Calculations on Ta₂Nb₃As₅ (No. 12) with DFT-LDA (remark: doubtful: it includes the strain energy of another functional's geometry) yield a ΔE_f of -0.25 eV/atom.

Calculations on ZrPt₆Si₆ (No. 191) with BLYP yield an average DOS within approximately ±0.4 eV of the Fermi level of 0.575 states/eV per atom.